Task: estimate the r²SCAN result for the (10-12) face of YAuGe (space group P63mc) (top layer Au, then Ge and 2 Y).
Answer: work function 3.70 eV

Task: estimate the r²SCAN result for the (100) face of Tm3Ni6Al2 (space group Im-3m) (top layer 4 Ni, then Tm).
Answer: work function 3.84 eV

Q: What does r²SCAN give for the (10-11) surface of SrPtSbO6 (space group P312) (ending in O over O and Sb)?
A: The work function is 6.33 eV.

Q: What does r²SCAN give for the (001) face of LaMnCoSi2 (space group I-4m2) (top layer La, then Si)?
A: The work function is 2.43 eV.

Q: What does r²SCAN give for the (31-1) face of Ti2V2C3 (space group C2/m) (top layer V, then Ti2C3)?
A: The work function is 4.14 eV.

Task: estimate the r²SCAN result for the (20-1) face of AgCu3F6 (space group C2/m) (top layer 2 F, then F, pattern: 2 of 2 that end so).
Answer: work function 4.97 eV

Q: What does r²SCAN give for the (111) face of rock salt ZrAs (top layer a half layer of Zr, then As)?
A: The work function is 2.87 eV.

Task: estimate the r²SCAN result for the (10-11) face of Ba2CaPt7B2 (space group R-3m) (top layer a half layer of Pt, then Ca).
Answer: work function 3.14 eV

Task: estimate the r²SCAN result for the (110) face of Ho2Cu2In (space group P4/mbm) (top layer Ho, then 2 In).
Answer: work function 3.62 eV

Task: estimate the r²SCAN result for the (010) surface of YRuO3 (space group Pnma) (ending in YO over O).
Answer: work function 2.82 eV

Q: What does r²SCAN give for the (100) surface of TiRh (space group P4/mmm) (ending in Rh over Ti)?
A: The work function is 4.22 eV.

Q: What does r2SCAN+rVV10 give for the (20-1) face of Ta2PdS6 (space group C2/m) (top layer S, then 2 S)?
A: The work function is 5.71 eV.

Q: What does r²SCAN give for the (110) face of AuCu3-type ScIn3 (top layer 2 In, then ScIn)?
A: The work function is 4.07 eV.

Q: What does r²SCAN give for the (10-17) surface of Fe6Si (space group R-3m) (ending in Fe6Si over Fe6Si)?
A: The work function is 4.73 eV.

Task: estimate the r²SCAN result for the (110) face of cubic Laves phase LuFe2 (top layer Fe, then LuFe).
Answer: work function 3.80 eV

Q: What does r²SCAN give for the (100) face of Zr8C2N (space group C2/m) (top layer Zr, then Zr3C)?
A: The work function is 3.50 eV.

Q: What does r²SCAN give for the (10-11) surface of CaNiAl9 (space group P63/mmc) (ending in Al over Al and 4 Al)?
A: The work function is 4.17 eV.

Q: What does r²SCAN give for the (20-21) face of CaPt3Ga2 (space group P6/mmm) (top layer a half layer of Ca, then Ga)?
A: The work function is 4.18 eV.

Q: What does r²SCAN give for the (001) face of Cr3PdN (space group P-4m2) (top layer CrPd, then Cr)?
A: The work function is 3.90 eV.

Q: What does r²SCAN give for the (10-10) face of WRu7 (space group P-6m2) (top layer 2 Ru, then WRu)?
A: The work function is 4.71 eV.

Task: estimate the r²SCAN result for the (10-11) face of Ca4Ag3Sn (space group R-3m) (top layer Ag, then Ca, Ag, Ca and Sn).
Answer: work function 2.92 eV

Q: What does r²SCAN give for the (023) face of Cr2C (space group Pbcn) (top layer Cr2C, then Cr2C)?
A: The work function is 3.99 eV.

Task: estimate the r²SCAN result for the (103) face of SrHfPt (space group P4/nmm) (top layer Sr, then Pt (out of HfPt), Hf (out of HfPt) and Sr).
Answer: work function 2.66 eV

Q: What does r²SCAN give for the (001) face of MnSnSb (space group Fmmm) (top layer Sb, then 2 Mn)?
A: The work function is 4.64 eV.

Q: What does r²SCAN give for the (100) face of YV2Al20 (space group Fd-3m) (top layer 2 Al, then 4 Al (out of YAl4) and 2 Al)?
A: The work function is 4.56 eV.

Q: What does r2SCAN+rVV10 give for the (11-1) surface of Cu2SiTe3 (space group Cc) (ending in 2 Te over CuSi)?
A: The work function is 4.66 eV.

Q: What does r²SCAN give for the (010) face of Sc4P3S (space group Cmmm) (top layer Sc2P2, then Sc2PS)?
A: The work function is 3.80 eV.

Q: What does r²SCAN give for the (331) face of Sc5O2 (space group C2/c) (top layer Sc5O2, then Sc5O2)?
A: The work function is 3.05 eV.

Q: What does r²SCAN give for the (100) face of Ta3Si2 (space group P4/mbm) (top layer Si, then Ta)?
A: The work function is 4.35 eV.

Q: What does r²SCAN give for the (101) surface of BaSrZn (space group I4mm) (ending in half a plane of Sr over Zn)?
A: The work function is 2.77 eV.

Task: estimate the r²SCAN result for the (100) face of BaBi2O5 (space group Cmcm) (top layer BaBi2O5, then BaBi2O5).
Answer: work function 4.39 eV

Q: What does r2SCAN+rVV10 give for the (0001) face of ordered TaSe1.5S0.5 (space group P-6m2) (top layer Se, then Ta, Se and S)?
A: The work function is 5.52 eV.